Computed values

[r2SCAN] the Si-terminated fluorite CoSi2(111) / B20 CoSi(001) junction, listed from the bottom up, matched at 5:3 surface cells, strained by up to 2.5%, each crystal's close-packed rows turned from the last one's by 7° (remark: an idealized interface): net Bader charge per area of the lower CoSi2 = 0.8 e/nm², net Bader charge per area of the upper CoSi = -0.8 e/nm²
[r2SCAN] Si-terminated fluorite CoSi2(111) / C11b WSi2(110) junction, layers bottom-up, 4:3 surface cells, max. strain 2.3%, close-packed directions parallel (remark: an idealized interface): net Bader charge per area of the lower CoSi2 = -0.7 e/nm², net Bader charge per area of the upper WSi2 = 0.7 e/nm²